Calculated properties

compound & case & theory & remark & result \\
\hline
otherwise hydrogen-terminated Si(110) surface & band of the Ge-H stretch of GeH bonded to Ge and two Si (one mode per cell) at the reacting site after the step GeH4(g) → GeH3* + H* (at two bonded surface atoms (bare Ge and bare Ge)), 1.3 nm² cell & DFT (PBEsol) & the product may have lower forms & harmonic frequency 1997 cm^-1 \\
MFM capacitor at 0 V (ferroelectric: tetragonal P4mm PbTiO$_3$ (001), both electrodes: Au (001)) & 17 cation planes thick, ending in PbO, fcc Au strained to fit the film, abrupt single-domain model & r²SCAN+rVV10 & not checked against measurements; the electrode is strained by up to 5.7% & normal component of the electric field within the film (negative if directed against the polarisation) -3.4 MV/cm \\
aqueous reaction SiF$_3$-N(SiH$_3$)$_2$ + F⁻ (Si–N cleavage, SiN_x cluster model) & 1 further explicit water, etchant at 1 mol/L, associative path & DLPNO-CCSD(T)/CBS//B3LYP-D4 plus ωB97M-V/SMD solvation & this method missed its lab check; with so few waters the separated reactants lie too high, so the etchant seems too reactive & relative Gibbs energy of TS4 (Si-N bond breaking, 25 °C, separated reactants set to zero) -60.6 kJ mol⁻¹; G$_{rel}$ of the product complex (25 °C, reference: infinitely separated reactants) -92.9 kJ mol⁻¹ \\
non-crystalline In-Zn oxide of metal composition In:Zn = 1:3 & O atom (bonded to 2 In and 2 Zn; 3.26 Å from the defect) at an O vacancy (charge 0; the missing O was bonded to 2 In and 2 Zn; nearest metals In at 1.5 Å, In at 2.0 Å, Zn at 2.5 Å, Zn at 2.9 Å and Zn at 3.0 Å) & r2SCAN meta-GGA & such values missed their lab check; a learned potential made the glass; includes a lasting rearrangement of the glass & ¹⁷O NMR quadrupolar coupling parameter C_Q 2.13 MHz; asymmetry η$_Q$ of the quadrupole coupling tensor 0.39 \\